First-principles data

BEEF-vdW run on La4Sn2O (P2_1/m), neutral La monovacancy (VLa) (14-fold site), 28 atoms/cell finished: D(E) averaged from about 0.4 eV below to about 0.4 eV above EF = 0.829 states/eV per atom